Computed values

Mg<sub>6</sub>RhPd<sub>2</sub> [No. 164] by r2SCAN meta-GGA -> elastic stiffness constant C<sub>11</sub> 138 GPa, elastic stiffness constant C<sub>12</sub> 60.7 GPa, elastic stiffness constant C<sub>13</sub> 34.6 GPa, elastic stiffness constant C<sub>33</sub> 143 GPa, elastic stiffness constant C<sub>44</sub> 20.5 GPa, elastic stiffness constant C<sub>14</sub> -17.9 GPa
Cu3BSe4 [I-42m] by r2SCAN meta-GGA -> λ<sub>dip</sub> (reflectance) 540 nm, R<sub>min</sub> at the reflectivity dip 4 %
C<sub>19</sub>H<sub>16</sub>O<sub>2</sub> [No. 4] by r²SCAN+rVV10 -> enthalpy of formation -0.07 eV atom⁻¹
Ba<sub>2</sub>NiPt<sub>6</sub>P [No. 166] by r2SCAN meta-GGA -> N(E<sub>F</sub>) 0.44 per eV per atom
AgAlP<sub>2</sub>Se<sub>6</sub> [No. 5] by GW (G0W0 from r²SCAN) -> calculated E<sub>g</sub>^dir 2.45 eV, spectral weight of the quasiparticle peak at the VBM 0.77, quasiparticle weight at the conduction band minimum 0.79, calculated band gap with SOC 2.17 eV, calculated minimum direct band gap with spin-orbit coupling 2.42 eV; vs observed: AgAlP2Se6 (monoclinic): band gap = 2.42 eV
AlAsS<sub>4</sub> [No. 112] by r²SCAN+rVV10 -> enthalpy of formation -0.51 eV atom⁻¹
Fe<sub>2</sub>RhSi [No. 216] by r2SCAN meta-GGA (remark: metallic, and in good metals electrons carry most of the heat) -> K/G 2.90, longitudinal speed of sound 6.24 km s⁻¹, shear wave velocity 3.03 km s⁻¹, average acoustic velocity 3.41 km s⁻¹, Θ<sub>D</sub> 443 K, minimum phonon thermal conductivity 1.3 W/(m K)
Mn<sub>2</sub>F<sub>5</sub> [No. 15] by r²SCAN+U -> plasma frequency 0.93 eV, square root of the mean-square Fermi velocity 2.07 ×10⁵ m/s, ρ<sub>0</sub> × λ 128 ×10⁻¹⁶ Ω m², ω<sub>p</sub>,min 0.06 eV, Drude plasma energy (maximum over directions) 1.58 eV, resistivity × MFP along the best axis 46.0 ×10⁻¹⁶ Ω m²
AuSbS<sub>2</sub> [No. 15] by r²SCAN+rVV10 -> K/G 2.15, longitudinal speed of sound 2.11 km s⁻¹, shear wave velocity 1.13 km s⁻¹, average acoustic velocity 1.26 km s⁻¹, Θ<sub>D</sub> 129 K, minimum phonon thermal conductivity 0.28 W/(m K)
Ru<sub>2</sub>GaSn [No. 225] by r2SCAN meta-GGA -> interband contribution to ε<sub>2</sub> at 3 eV 9.9, interband contribution to ε<sub>2</sub> at 5 eV 6.0
C<sub>21</sub>H<sub>34</sub>O<sub>4</sub>SSi [No. 1] by r²SCAN+rVV10 -> cell volume per atom 8.6 Å³/atom
manganese metagermanate (MnGeO<sub>3</sub>) [No. 51] by HSE06 hybrid DFT -> calculated energy gap 2.64 eV
Tb3Ir3Ga8 [Immm] by r2SCAN meta-GGA -> real part ε<sub>1</sub> of the complex permittivity for 633 nm light 6.6, ε<sub>2</sub> at 633 nm 20
LaMgRh<sub>2</sub>Si<sub>2</sub> [No. 164] by r2SCAN meta-GGA -> cell volume per atom 18.1 Å³/atom
In<sub>3</sub>Ta<sub>3</sub>O<sub>6</sub>(BO<sub>3</sub>)<sub>2</sub> [No. 189] by r²SCAN shifted to the HSE06 gap -> calculated excess of the optical onset over the energy gap 0.77 eV, photon energy at which the direct absorption coefficient reaches 10 μm⁻¹ 3.91 eV, direct absorption coefficient at 589 nm 0.00 per μm, ideal PCE at 0.5 μm absorber thickness (direct transitions only) 4.2 %
KCoCrSe<sub>3</sub> [No. 11] by r2SCAN meta-GGA -> elastic stiffness constant C<sub>44</sub> 14.8 GPa, elastic stiffness constant C<sub>55</sub> 19.4 GPa, elastic stiffness constant C<sub>66</sub> 22.2 GPa, elastic stiffness constant C<sub>15</sub> -0.4 GPa, elastic stiffness constant C<sub>25</sub> -0.3 GPa, elastic stiffness constant C<sub>35</sub> 13.0 GPa